DFT results

lithium orthoniobate (I4/mmm, No. 139) by TM → calculated band gap 1.2 eV
MgLa$_{2}$ZrO$_{6}$ (R$\bar{3}$, No. 148) by B3LYP → calculated band gap 6.4 eV
CrRe$_{3}$Fe$_{2}$Al$_{2}$ (Fmmm, No. 69) by AM05 → calculated band gap 0.0 eV
Ba$_{2}$Nb$_{2}$O$_{7}$ (C2/m, No. 12), P = 12 GPa by HSE06 → calculated band gap 4.5 eV